First-principles data

We ran LDA on a 2D slab of ZrSn2S6 [P-31m] (3-layer) and found that its hole mass (harmonic mean over directions) is 1.413 m_e.
We ran PBEsol on Zr3PdHg4 [I4/mmm] and found that its bulk modulus is 118 GPa.
We ran HSE12s on BaMgIn2Ga2 [P-3m1] and found that its computed band gap is 0.00 eV.
We ran HSE12s on a FePt2(001) slab [I4/mmm] (film thickness 5.7 Å) (remark: doubtful: it includes the strain energy of another functional's geometry) and found that its surface energy is 1.34 J/m2.
When B substituting for C in Zr4C2O [P-1] (1 in 10) is calculated with r²SCAN+SOC, the density of states within about 0.4 eV of the Fermi level is 0.310 states/eV per atom.
We ran PBEsol on the (101) surface of Ti5AlSb2 [I4/mcm] (6.9 Å film) and found that its surface energy is 1.81 J/m2.
When Fe6CoNi3 [P4mm] is calculated with SevenNet-l3i5 (machine-learned potential), the elastic constant C44 is 128.9 GPa and the Poisson's ratio (Hill average) is 0.184.
When neutral interstitial nitrogen (N_i) in InAlN2 [Pmn2_1] (32-atom cell, μ_i = μ_i(pure element)) is calculated with PBEsol, the formation energy is 3.86 eV.
When a LaIrRhSnP(100) slab [P4/nmm] (film thickness 4.1 Å) is calculated with r2SCAN, the density of states within about 0.2 eV of the Fermi level is 0.563 states/eV per atom.
When a (001) slab of Y6Ru5Ag (≈7-Å-thick layer, film plane {110} in the underlying cubic frame) is calculated with PBEsol, the lattice constant a is 4.798 Å, the lattice constant b is 6.800 Å, the mean distance to the nearest neighbour is 2.855 Å and the height between the outermost atoms is 5.024 Å.
When K2PdTe2 [Immm] is calculated with r2SCAN, the mean electron effective mass is 0.40 m_e.
When a neutral aluminum monovacancy (V_Al) in Cu7Al [Fm-3m] (32-atom host supercell) is calculated with PBEsol, the density of states within about 0.4 eV of the Fermi level is 0.306 states/eV per atom.
We ran HSE06 on a neutral selenium monovacancy (V_Se) in Sc4SeS3 [Cmmm] (32-atom host supercell) and found that its density of states within about 0.4 eV of the Fermi level is 0.395 states/eV per atom.
We ran HSE06 on a Nb5VW4(101) slab [P4/mmm] (film thickness 9.4 Å) (remark: doubtful: it includes the strain energy of another functional's geometry) and found that its surface energy is 3.33 J/m2.
We ran HSE06 on a CoPd3(100) slab [I4/mmm] (film thickness 3.8 Å) (remark: doubtful: it includes the strain energy of another functional's geometry) and found that its surface energy is 1.34 J/m2.
When a LaCoIrGe2(100) slab [I-4m2] (film thickness 4.1 Å) is calculated with PET-OMat-S (machine-learned potential), the surface energy is 1.20 J/m2.
We ran TM on a SrI2(010) slab [Pbca] (film thickness 22.7 Å) and found that its electron affinity is 2.74 eV.
We ran LDA on a lead-on-copper substitution (Pb_Cu) in 2H-CuAlO2 (sublattice concentration 1/8) (remark: doubtful: it includes the strain energy of another functional's geometry) and found that its substitution energy is 1.35 eV.
When a tungsten-on-tantalum substitution (W_Ta) in ScTaRuFe [F-43m] (sublattice concentration 1/8) is calculated with r2SCAN, the substitution energy is 1.32 eV.
We ran r2SCAN on a neutral bismuth-on-tellurium antisite (Bi_Te) in Y4GeBi2Te [P2/m] (32-atom host supercell) and found that its density of states within about 0.4 eV of the Fermi level is 0.197 states/eV per atom.
When HfNbCN [P3m1] is calculated with HSE06, the density of states within about 0.2 eV of the Fermi level is 0.216 states/eV per atom.
When CrFe3Ir4 [I4/mmm] is calculated with BEEF-vdW (remark: doubtful: it includes the strain energy of another functional's geometry), the formation energy is -0.05 eV/atom.
When a MgRh4Ge6(001) slab [I-42m] (film thickness 9.0 Å) is calculated with rev-vdW-DF2, the density of states within about 0.2 eV of the Fermi level is 0.447 states/eV per atom.
When a neutral Y vacancy in YAgS2 [P-421m] (32-atom cell) is calculated with PBEsol (remark: doubtful: the moment doesn't fit the electron count, so bands are partly filled on this k-mesh), the net spin moment of the cell is 0.724 μB and the largest spin moment on one atom is 0.066 μB.
When the (10-11) surface of La2PtAl6Si4 [R-3m] (10.8 Å film) is calculated with r2SCAN, the surface energy is 1.22 J/m2.
We ran HSE06 on a MgZr2N(11-20) slab [R3m] (film thickness 6.5 Å) and found that its computed band gap is 0.00 eV.
When a neutral indium monovacancy (V_In) in InAlI4 [P2_1/m] (24-atom cell, μ_i = μ_i(pure element)) is calculated with rVV10, the formation energy is 1.63 eV.
When a neutral S vacancy (site 2 of 4) in a sheet of Hf3PtS8 (36-atom cell) is calculated with HISS, the electron affinity is 4.67 eV.
When a neutral silver-on-gallium antisite (Ag_Ga) in AgGaSe2O8 [C2/m] (48-atom cell, μ_i = μ_i(pure element)) is calculated with AM05 (remark: doubtful: it includes the strain energy of another functional's geometry), the formation energy is 5.18 eV.
We ran PET-OMat-S (machine-learned potential) on Sc4BiSe3 [I4/mmm] and found that its formation energy is -1.29 eV/atom.
When Sc4MoAl3 [I4/mmm] is calculated with WC (remark: doubtful: the average over energy may be far from the value at the Fermi level itself, and can even change the other way), the density of states within about 0.4 eV of the Fermi level is 0.724 states/eV per atom.
When SrRuSi2 [P2_1/m] is calculated with r2SCAN, the shortest distance between two atoms is 2.359 Å.